{"compound": "rhombohedral Zn2HfSiO6", "space_group": "#146", "method": "SevenNet-l3i5+D3(BJ) (machine-learned potential)", "energy of formation [eV/atom]": -2.4}
{"compound": "rhombohedral CsIrTe2", "space_group": "#166", "system": "+2.25% uniaxial strain along [0001]", "method": "r²SCAN", "energy relative to the unstrained cell [meV/atom]": 2.420, "uniaxial stress, positive in tension [GPa]": 1.107}
{"compound": "monoclinic Mg2BrI3", "space_group": "#6", "system": "+3% uniaxial strain along [010]", "method": "r2SCAN+D3(BJ)", "lowest optical phonon at the zone centre (negative if imaginary) [cm⁻¹]": 64.03}
{"compound": "monoclinic CsAgAsCl6", "space_group": "#5", "method": "HSE", "remark": "doubtful: the average over energy may be far from the value at the Fermi level itself, and can even change the other way", "density of states within about 0.2 eV of the Fermi level [states/eV per atom]": 0.483}
{"compound": "hexagonal TiTaAlC", "space_group": "#186", "method": "BEEF-vdW", "density of states within about 0.2 eV of the Fermi level [states/eV per atom]": 0.358}
{"compound": "rhombohedral SrGaB2O6", "space_group": "#148", "system": "-0.5% biaxial strain in the (0001) plane", "method": "r²SCAN", "strain normal to the (0001) plane [%]": 0.674}
{"compound": "tetragonal YZr2Rh3", "space_group": "#123", "method": "PET-OMAD-S (machine-learned potential)", "energy of formation [eV/atom]": -0.8}
{"compound": "monoclinic ZnSiPSb", "space_group": "#9", "system": "+1.5% biaxial strain in the (001) plane", "method": "PBEsol+D3(BJ)", "volume [Å³/atom]": 22}
{"compound": "rhombohedral Y2N", "space_group": "#166", "method": "PBEsol+U", "density of states within about 0.2 eV of the Fermi level [states/eV per atom]": 0.891, "mean Fermi velocity [10⁵ m/s]": 2.751}
{"compound": "orthorhombic KCuS", "space_group": "#63", "method": "HSE", "volume [Å³/atom]": 22}
{"compound": "trigonal Pb2SnSTe2", "space_group": "#156", "system": "at 3 GPa", "method": "LDA", "lowest optical phonon at the zone centre (negative if imaginary) [cm⁻¹]": 46.25}
{"compound": "Ag3Cd2BiO6", "space_group": "C2/m", "system": "-3% biaxial strain in the (010) plane", "method": "HSE12", "volume [Å³/atom]": 15}
{"compound": "trigonal NiCu2", "space_group": "#164", "system": "+1.5% uniaxial strain along [11-20]", "method": "MEAM (force field)", "lowest optical phonon at the zone centre (negative if imaginary) [cm⁻¹]": 101.4}
{"compound": "tetragonal Hf4CuGa", "space_group": "#97", "method": "HSE", "density of states within about 0.2 eV of the Fermi level [states/eV per atom]": 0.572, "shear modulus (Hill average) [GPa]": 45.46, "Young's modulus (Hill average) [GPa]": 121.0, "elastic constant C11 [GPa]": 194.8, "elastic constant C12 [GPa]": 75.55, "elastic constant C13 [GPa]": 90.01}
{"compound": "cubic PtCu2", "space_group": "#225", "method": "HSE12s", "theoretical band gap [eV]": 0.0}
{"compound": "V2Mn3Al", "space_group": "P4/mmm", "method": "GGA-PBEsol", "density of states within about 0.2 eV of the Fermi level [states/eV per atom]": 0.822, "spin polarisation near the Fermi level [%]": -74.89, "shear modulus (Hill average) [GPa]": 102.2, "Young's modulus (Hill average) [GPa]": 264.3, "elastic constant C11 [GPa]": 384.0, "elastic constant C12 [GPa]": 117.8}